Computed values

Within LDA, Bi substituting for Ta in ZnTa2O6 (P42/mnm) (1 in 8) (remark: doubtful: it includes the strain energy of another functional's geometry) is found to have a substitutional energy of 7.64 eV.
A Cd atom occupying a Sn lattice site (Cd_Sn) in SnAuZr₆ (Pm3̄, no. 200) (1 in every 4 substituted) was studied in PBEsol, where its substitutional energy equals 1.27 eV.
A Ge atom occupying an Al lattice site (Ge_Al) in AlFeCrW (F4̄3m, no. 216) (1 in every 8 substituted) was studied in PBEsol, where its substitutional energy equals 0.33 eV.
Within r2SCAN, a Hg atom occupying an Au lattice site (Hg_Au) in Au₂NaK₃Sb₂ (Pm, no. 6) (1 in every 8 substituted) (remark: doubtful) is found to have a substitutional energy of 0.91 eV.